HSE06 gives a regular Si-Si bond with added H near the interface of nitrided SiO2 on Si(001) (1.2 Å into the Si from interface 1) (remark: one site in one model; shallow levels aren't counted) a stable charge state q for EF = EV (Si) of 1 e and a stable charge state at the Si CBM of -1 e.
HSE06 predicts that an O vacancy with added H near the interface of HfO2 on Si(001) (0.3 Å into the amorphous HfO2 from interface 1, the upper (001) face of Si against HfO2) (remark: one site in one model; shallow levels aren't counted; the passivant doesn't stay bonded at the defect; includes a wider rearrangement of the stack; its depth differs with its charge) has a stable charge state q for EF = EV (Si) of 3 e and a stable charge state at the Si CBM of 1 e.
r2SCAN gives interstitial H near the interface of HfO2/SiO2 on Si(001) (1.6 Å inside amorphous SiO2 from interface 1 between SiO2 and the upper (001) surface of Si, coordinated by 1 Si (q = +1) or 1 Si (q = -1)) (remark: one site in one model; shallow levels aren't counted; probably a metastable form) a stable charge state q for EF = EV (Si) of 1 e and a stable charge state at the Si CBM of -1 e.
HSE06 predicts that H interstitial near the Si(001) interface with Si4O5N2 (Δz = 0.5 Å into Si from interface 2, 1 N bonded in the +1 state, 1 Si in the -1 state) (remark: one site in one model; shallow levels aren't counted; its depth differs with its charge) has a stable charge state q for EF = EV (Si) of 1 e and a stable charge state at the Si CBM of -1 e.
HISS gives an N dangling bond (backed by two Si) near the interface of Si3N4 on Si(001) (0.4 Å into the amorphous Si3N4 from interface 1) (remark: one site in one model; shallow levels aren't counted; the defect moves or rebonds away from this site) a stable charge state q for EF = EV (Si) of 1 e and a stable charge state at the Si CBM of -1 e.
TASK gives a Si dangling bond (backed by two Si and one O) with P in place of the Si near the interface of Al2O3 on Si(001) (distance from interface 2 0.6 Å, within Si, underside (001) face adjoining Al2O3) (remark: one site in one model; shallow levels aren't counted) a stable charge state q for EF = EV (Si) of -1 e and a stable charge state at the Si CBM of -2 e.
HSE06 gives interstitial H near the interface of Hf0.5Zr0.5O2/SiO2 on Si(001) (2.8 Å into the amorphous SiO2 from interface 3, the second interface of SiO2 with Hf0.5Zr0.5O2, bonded to 1 O at charge +1, bonded to 1 Si at charge -1) (remark: one site in one model; shallow levels aren't counted; includes a wider rearrangement of the stack) a stable charge state q for EF = EV (Si) of 1 e and a stable charge state at the Si CBM of -1 e.